DFT results

| Compound | Symmetry | Theory | Compression modulus [GPa] |
|---|---|---|---|
| GeLa$_2$Ru$_2$Si | No. 99 | PET-MAD-S 1.6 (machine-learned potential) | 58 |
| Li$_2$MgN$_2$Zn | No. 160 | DFT (PBEsol) | 112 |
| Hg$_3$SeSnTe$_3$ | No. 123 | DFT (PBEsol) | 56 |
| Br$_4$CsMgRb | No. 107 | DFT (PBEsol) | 17 |
| Hg2PdCu3 | P-3m1 | DFT (PBEsol) | 141 |
| CaIn$_2$LaNi$_4$ | No. 187 | PET-OMat-S (machine-learned potential) | 61 |
| W2MoPd | P4/mmm | DFT (PBEsol) | 283 |
| AgLaSSe$_2$Sr | No. 63 | DFT (PBEsol) | 51 |
| Cu$_2$GePt$_3$ | No. 65 | MACE-MPA-0 (machine-learned potential) | 184 |
| TaTi$_2$W$_2$ | No. 139 | EAM (force field) | 180 |
| NbRu$_6$Ta | No. 123 | PET-OMAD-S (machine-learned potential) | 280 |
| Cd$_2$HgTe$_4$Zn | No. 160 | Stillinger-Weber (force field) | 46 |
| C$_2$GeInMo$_4$ | No. 187 | DFT (PBEsol) | 208 |
| AlGaLiNaS$_4$ | No. 82 | PET-OMat-S (machine-learned potential) | 40 |
| C$_3$HfSi$_2$ | No. 25 | PET-OMAD-S (machine-learned potential) | 182 |
| Ge$_2$IrLaSi | No. 107 | MACE-MPA-0 (machine-learned potential) | 114 |